r2SCAN+U predicts that Pb2NpO5 (Immm) has a nearest neighbours (Np–O) of 2.05 Å and a nearest neighbours (Pb–O) of 2.39 Å. r2SCAN gives Y2Cu3Si (Pmm2) a field gradient Vzz (Si) of 3.16 ×10²¹ V/m² and a field gradient's asymmetry (Si) of 0.48. r2SCAN+rVV10 predicts that K3TaPoSe3 (R3m) has an energy above hull of 26 meV/atom, a cohesive energy of 3.85 eV/atom, a density of 4.55 g/cm³ and a formation energy with spin-orbit coupling of -1.123 eV/atom. r2SCAN predicts that Cu2NiSnSe4 (copper nickel tin selenide) (P1) has an energy above hull of 23 meV/atom, a cohesive energy of 3.56 eV/atom, a density of 5.76 g/cm³ and a formation energy with spin-orbit coupling of -0.329 eV/atom.